α-cristobalite SiO2(101) with 4.9 single silanols per nm², band of the Si-O stretch of OH bonded to Si (the lower in wavenumber of 2 such; one mode per cell) at the reacting site after the step O-H* + Mo(NtBu)2(NMe2)2 → O-Mo(NtBu)2(NMe2)* + HNMe2, 1.6 nm² cell by DFT (PBEsol) (remark: the product may have lower forms) -> mean bond distance of the stretching bonds 1.643 Å